Simulation summary

Within DFT-HSE06, Al₂BGa₂P₅ (space group R3m) (R3m ordering, 0% unlike pairs) is found to have a total energy minus that of the R3m configuration in which 43% of pairs are unlike of 0.541 meV atom⁻¹.
Hg₃Te₇Zn₄ (space group R3m) (R3m ordering, 14% unlike pairs) was studied in DFT (LDA) (remark: doubtful: it includes the strain energy of another functional's geometry), where its total energy minus that of the R3m configuration in which 43% of pairs are unlike equals 1.122 meV atom⁻¹.